Computed values

| Formula | System | Functional | Remark | Result |
|---|---|---|---|---|
| SiO2 (amorphous, surface OH: 4.1 nm⁻²) | band of the antisymmetric C-H stretch of CH3 bonded to N (the 2nd highest in wavenumber of 3 such; one mode per cell) at the reacting site after the step O-H* + O-Hf(C5H5)(NMe2)2* → (O)2Hf(C5H5)(NMe2)* + HNMe2 (earlier: HfCp(NMe2)3 binds at O-H and loses NMe2 as HNMe2), lateral cell size 1.5 nm² | GGA-PBEsol | not checked against measurements; one small patch, and a learned potential made the glass; the product may have lower forms; rough, from few k-points | IR intensity per cell summed over both in-plane directions 17 km/mol |
| unsupported 5-cation-layer HfO2 (001) slab cleaved from the monoclinic P21/c phase | clean surface | HSE06 on r²SCAN+rVV10 geometries | not checked against measurements | γ_surf (mean of both faces) 1.61 J/m2; total energy relative to the bulk m-phase (P21/c) 528.9 meV per cation; magnitude of the vacuum-level step across the film 0.01 eV |
| Zn/Ge co-substituted wurtzite AlN with cation-site fractions of 4.17% Zn and 4.17% Ge | cell and ions relaxed to zero stress, single Al44Zn2Ge2N48 SQS cell | HSE | the same calculation in r2SCAN+rVV10 missed its lab check | thickness-mode electromechanical coupling coefficient kt² 6.3 % |
| the reaction NiCp(NO)* → Ni(Cp)* + NO* on Ni(111) | - | harmonic transition-state theory on rev-vdW-DF2 | this method missed its lab check on barriers | log10 kf(200 °C) in s⁻¹ 8.9; log10 kf(300 °C) in s⁻¹ 9.7; log10 kf(400 °C) in s⁻¹ 10.3; log10 of the backward rate constant in site⁻¹ s⁻¹ at 300 °C and unit coverages 6.8; log10 of the probability of reaction per surface impingement from the gas at 300 °C 0.0 |